Calculated properties

Formula, Symmetry, Case, Theory, Bader charge of the Pb atom (defect charge +1) [e]
wurtzite InN, P63mc, Pb on In's site, r²SCAN, 1.56